DFT results

Pd3Cu2Au3 (Amm2) by HSE06 -> DOS within ~0.4 eV of EF 0.267 states/eV per atom
ZrTiCo2Ni2Zn2 (P-4m2) by PBEsol -> DOS within ~0.4 eV of EF 0.617 states/eV per atom